First-principles data

ScAl3 [Pm-3m], L1_2 structure, uniaxial strain normal to (110), lateral lattice fixed by r2SCAN meta-GGA => longitudinal stiffness coefficient in the linear elastic regime 209 GPa